Simulation summary

r2SCAN+rVV10 gives Sb2OTe2 (space group C2/m) a Sb–O nearest-neighbor distance of 2.01 Å and a Sb–Te nearest-neighbor distance of 2.80 Å. r2SCAN+rVV10 gives ScTe5 (space group Cm) (remark: metallic, and in good metals electrons carry most of the heat) a bulk modulus divided by modulus of rigidity of 1.72, a longitudinal acoustic velocity of 2.96 km/s, a shear wave velocity of 1.69 km/s, a Debye sound velocity vD of 1.88 km/s, a TD of 180 K and a minimum lattice thermal conductivity of 0.36 W/mK. r²SCAN predicts that Rb3Be2F8 (space group R-3m) has an absorptive part of the interband relative permittivity at 3 eV of 0.04 and an absorptive part of the interband relative permittivity at 5 eV of 0.00. r²SCAN predicts that HfPtZn2 (space group F-43m) has a cell volume per atom of 16 Å3/atom. r²SCAN predicts that orthorhombic trichromium dicarbide has a 3d orbital population per Cr atom (occupied states) of 5.0, an EF-referenced center of mass of the occupied Cr 3d partial DOS of -2.94 eV, a 2p orbital population per C atom (occupied states) of 3.3 and an EF-referenced center of mass of the occupied C 2p partial DOS of -4.86 eV. r²SCAN gives LaNiAuGe2 (space group P4/nmm) a DOS at EF of 0.36 per eV per atom. r²SCAN gives Ca2YPt4Ga3 (space group P-4m2) a 4p orbital population per Ga atom (occupied states) of 2.4 and an EF-referenced center of mass of the occupied Ga 4p partial DOS of -3.25 eV. r²SCAN gives ErLuAg2O4 (space group P-3m1) a conduction-band effective mass of 0.57 m_e. r²SCAN gives YRuSn2 (space group Cmcm) an yttrium electric field gradient (Vzz) of -7.32 ×10²¹ V/m², an EFG asymmetry parameter η at the Y site of 0.82, a ruthenium electric field gradient (Vzz) of 5.88 ×10²¹ V/m², an EFG asymmetry parameter η at the Ru site of 0.22, a size of the Ru NMR quadrupolar coupling CQ of 65.4 MHz and a highest pure quadrupole resonance frequency of ruthenium of 19.4 MHz. r2SCAN+rVV10 predicts that La6BiSe4 (space group Cmcm) has a DOS at EF of 0.69 per eV per atom. HSE gives Nd(BF4)3 (space group P63/m) (remark: 4f levels left out) a calculated Eg of 10.2 eV. r²SCAN gives Ti2Ta4V (space group P-1) a Ti 3d projected DOS at the Fermi level (states/eV per Ti atom) of 1.20, a Ta 5d projected DOS at the Fermi level (states/eV per Ta atom) of 0.86 and a V 3d projected DOS at the Fermi level (states/eV per V atom) of 0.85.